Simulation summary

| Compound | Space group | Case | Method | Remark | Result |
|---|---|---|---|---|---|
| Ba3SeTe2 | P-6m2, No. 187 | - | DFT-LDA | - | calculated smallest valence-to-conduction band gap at the same k-point 1.953 eV |
| ordered Hf1.5Zr1.5SiO8 | C2, No. 5 | - | DFT (PBEsol) | doubtful: it includes the strain energy of another functional's geometry | heat of formation -3.41 eV atom⁻¹ |
| ordered NiSi0.25Ge0.75 | Pm, No. 6 | - | DFT (PBE) | - | volume per atom 13.4 Å3/atom |
| C2SiZr | P6_3mc, No. 186 | biaxial ε∥ = +1.5%, (0001) plane | DFT (PBE) | - | calculated bandgap 0.94 eV |